First-principles data

compound  symmetry  system  method  remark  result
monoclinic HfO2  P21/c  F on O's site next to Mg on Hf's site, in its lowest form at each charge  r²SCAN  not checked against measurements  lowest principal elastic dipole moment at charge -1 and EF = Ev (positive sign: defect expands the lattice) -3.9 eV; intermediate principal double-force moment of the defect (elastic dipole, positive = expansive), charge -1, Fermi level at the top of the valence band 0.4 eV; P_max(q = -1, EF = E_VBM), largest eigenvalue of the elastic dipole tensor (positive = expansion) 3.7 eV
cuprite red copper oxide  -  chlorine atom occupying an oxygen lattice site neighboring hydrogen in an interstitial position, charge-state-specific ground-state geometry  HSEsol  the supercell may bias an open shell's anisotropy; not checked against measurements  lowest principal elastic dipole moment at charge +1 and EF = Ev (positive sign: defect expands the lattice) 4.6 eV; intermediate principal double-force moment of the defect (elastic dipole, positive = expansive), charge +1, Fermi level at the top of the valence band 5.8 eV; P_max(q = +1, EF = E_VBM), largest eigenvalue of the elastic dipole tensor (positive = expansion) 10.0 eV
hcp Ru  P63/mmc  Zn on Ru's site  RPBE  the same calculation in PBEsol missed its lab check  P_min, lowest principal value of the elastic dipole tensor Pij (P > 0 for expansion) 0.5 eV; middle principal value of the elastic dipole tensor Pij (positive = expands the crystal) 0.5 eV; largest principal value of the elastic dipole tensor (positive for lattice expansion) 3.1 eV
alpha-quartz SiO2  P3221  Nb on Si's site, in its lowest form at each charge  r²SCAN  the supercell may bias an open shell's anisotropy; not checked against measurements  minimum principal component of the elastic dipole tensor for q = 0 (positive = expansive) 1.0 eV; P2 (q = 0), elastic dipole tensor eigenvalue with P1 ≤ P2 ≤ P3 (positive for expansion) 2.8 eV; elastic dipole tensor, max. principal value (q = 0, > 0 for expansion) 8.4 eV